Calculated properties

* ZnSe (#136): r2SCAN+D3(BJ)-ATM lowest zone-center optical phonon frequency (negative if imaginary) 14.64 cm-1, average ε_∞ 6.021, polarization-averaged long-wavelength refractive index 2.454, birefringence (n_e − n_o) 0.009 [expt.: ZnSe (F-43m): electronic permittivity = 6.1 (300 K), refractive index = 2.43 (IR window material)]
* NaAgAlF6 (C2): DFT-r2SCAN lowest zone-center optical phonon frequency (negative if imaginary) 54.65 cm-1
* MoVS2Se2 (#187): r2SCAN+rVV10 lowest zone-center optical phonon frequency (negative if imaginary) 30.03 cm-1
* C2GeSi7 (Imm2): PET-OMat-S (machine-learned potential) lowest zone-center optical phonon frequency (negative if imaginary) 100.4 cm-1
* CaPdSiN (P4/nmm): DFT-PBEsol lowest zone-center optical phonon frequency (negative if imaginary) 107.9 cm-1, phonon-limited basal-plane resistivity at 300 K 23.32 micro-ohm cm, phonon resistivity ρ_ph parallel to c at T = 300 K 42.68 micro-ohm cm, electron-phonon interaction constant lambda 0.366, electron mean free path λ (300 K) 9.944 nm
* Ta3TiSi2 (#42), under biaxial strain of +1.5% in the (001) plane: PET-OMat-S (machine-learned potential) lowest zone-center optical phonon frequency (negative if imaginary) 97.94 cm-1
* ScLiK2I2Br4 (#87), +1.5% (110) biaxial strain, out-of-plane dimension fixed: DFT-r2SCAN lowest zone-center optical phonon frequency (negative if imaginary) 10.76 cm-1, average ε_∞ 3.394, polarization-averaged long-wavelength refractive index 1.842
* La2AsTe (#166), under biaxial strain of -1% in the (11-20) plane: DFT-HSE06 lowest zone-center optical phonon frequency (negative if imaginary) 99.93 cm-1
* ZnLiCsSe2 (#119): DFT-r2SCAN lowest zone-center optical phonon frequency (negative if imaginary) 57.46 cm-1, average ε_∞ 4.705, polarization-averaged long-wavelength refractive index 2.169, birefringence (n_e − n_o) -0.155
* CoLaSr (#63): DFT-PBEsol lowest zone-center optical phonon frequency (negative if imaginary) 43.35 cm-1
* NiZn5O6 (#12), sheared by +4.5% between the [100] and [010] axes: rigid-ion Morse (force field) lowest zone-center optical phonon frequency (negative if imaginary) 146.4 cm-1
* InAgPtPd (#139): DFT-r2SCAN lowest zone-center optical phonon frequency (negative if imaginary) 81.05 cm-1
* Mn2YbSb2 (#164): MACE-MPA-0 (machine-learned potential) lowest zone-center optical phonon frequency (negative if imaginary) 59.26 cm-1
* Nb4CuSn (I422), on the lattice of Nb4CuGa: DFT-r2SCAN lowest zone-center optical phonon frequency (negative if imaginary) 99.44 cm-1
* MgInGa4Se8 (F-43m): MACE-MPA-0 (machine-learned potential) lowest zone-center optical phonon frequency (negative if imaginary) 27.14 cm-1
* hexagonal GaTe: DFT (LDA) lowest zone-center optical phonon frequency (negative if imaginary) 19.48 cm-1